Simulation summary

| formula | symmetry | method | magnetization M [μB/atom] |
|---|---|---|---|
| Hf$_{2}$CoNi | Amm2 | DFT-r2SCAN | 0.00 |